r²SCAN+rVV10 gives the (11-20) surface of HfNbCN in R3m (9.4 Å film) (remark: doubtful: it includes the strain energy of another functional's geometry) a surface energy σ of 3.34 J/m².
MACE-MPA-0 (machine-learned potential) gives the (010) surface of SiO2 in Cc (8.7 Å film) a surface energy σ of 1.67 J/m². Experimentally, SiO2 (phase not stated) has a mean surface energy of 0.307 J/m² (silica).
PET-OMAD-S (machine-learned potential) gives the (100) LaCuOTe surface in P4/nmm (4.2-Å-thick slab) a surface energy σ of 0.40 J/m².
DFT-PBE predicts that the (010) α-SnS surface (8.0-Å-thick slab) has a surface energy σ of 0.33 J/m².
DFT-PBE gives the (100) surface of Fe2GaAs in P21 (9.1 Å film) (remark: doubtful: it includes the strain energy of another functional's geometry) a surface energy σ of 1.59 J/m².
DFT-PBE gives the (112̄0) MgInAlO₄ surface in R3m (6.6-Å-thick slab) (remark: doubtful: it includes the strain energy of another functional's geometry) a surface energy σ of 1.22 J/m².
DFT-PBE gives the (112̄0) Hg₂SSe surface in P3m1 (4.3-Å-thick slab) (remark: doubtful: it includes the strain energy of another functional's geometry) a surface energy σ of 0.15 J/m².
PET-OMAD-S (machine-learned potential) gives the (100) Pt₂GeSi surface in Pmn2₁ (7.3-Å-thick slab) a surface energy σ of 1.53 J/m².